- amorphous oxide of In and Ga in the atomic ratio 1:5, O atom (neighbours Ga at 1.84 Å (which has 3 O), Ga at 1.89 Å (4 O), Ga at 1.99 Å (5 O); 2.83 Å from the defect) at an O vacancy (charge +1; the missing O was bonded to 3 Ga; nearest metals Ga at 1.8 Å, Ga at 1.8 Å, Ga at 2.0 Å, Ga at 3.3 Å and Ga at 3.5 Å): HSE06 on r²SCAN geometries (remark: a learned potential made the glass; this form is never the stable one in HSE06) N$_{s}$↑ − N$_{s}$↓ in the atom's PAW sphere 0.006 electrons, p component of the local spin magnetization in the PAW sphere 0.045 electrons
- amorphous In-Ga-Zn oxide (In:Ga:Zn = 4:2:3), O atom (neighbours Ga at 1.92 Å (which has 3 O), Ga at 2.02 Å (5 O), In at 2.19 Å (6 O), In at 2.22 Å (6 O); 2.96 Å from the defect) at an O vacancy (charge +1; the missing O was bonded to 1 In, 1 Ga and 1 Zn; nearest metals Ga at 1.7 Å, Zn at 1.9 Å, In at 2.1 Å, In at 3.2 Å and Ga at 3.3 Å): LAK on r²SCAN geometries (remark: a learned potential made the glass; this form is never the stable one in HSE06) N$_{s}$↑ − N$_{s}$↓ in the atom's PAW sphere 0.004 electrons, p component of the local spin magnetization in the PAW sphere 0.036 electrons
- amorphous InGaZnO4 of low density (5.53 g/cm³), Ga atom (neighbours O at 1.86, 1.86 and 1.89 Å; nearest metal Zn at 3.18 Å; 1.78 Å from the defect) with the most spin in its sphere at an O vacancy (charge +1; the missing O was bonded to 2 In and 1 Ga; nearest metals Ga at 1.8 Å, In at 2.4 Å, In at 3.0 Å, Zn at 3.1 Å and In at 3.4 Å): LAK on r²SCAN geometries (remark: a learned potential made the glass; it may ionize in a larger cell; this form is never the stable one in HSE06) N$_{s}$↑ − N$_{s}$↓ in the atom's PAW sphere 0.123 electrons, p component of the local spin magnetization in the PAW sphere 0.094 electrons, l = 2 spin population in the atom's PAW augmentation sphere 0.006 electrons
- In-Ga-Zn oxide (amorphous, 1:2:1 metal atomic ratio), O atom (neighbours Ga at 1.86 Å (which has 3 O), Zn at 1.93 Å (4 O), In at 2.06 Å (5 O); 3.09 Å from the defect) at an O vacancy (charge +1; the missing O was bonded to 2 Ga and 1 Zn; nearest metals Zn at 1.8 Å, Ga at 1.9 Å, Ga at 2.3 Å, Ga at 2.9 Å and Ga at 3.6 Å): r2SCAN meta-GGA (remark: a learned potential made the glass; this form is never the stable one in HSE06) N$_{s}$↑ − N$_{s}$↓ in the atom's PAW sphere 0.006 electrons, p component of the local spin magnetization in the PAW sphere 0.051 electrons